Crystal & Case & Theory & Remark & E$_{mix}$ (reference: BiSbS$_3$ and BiGaS$_3$ sheets of the same type) [meV atom⁻¹] \\
\hline
GaBi$_2$SbS$_6$ & 2D sheet & PBEsol & doubtful: the cell and its end members may not have kept one structure & 20.15 \\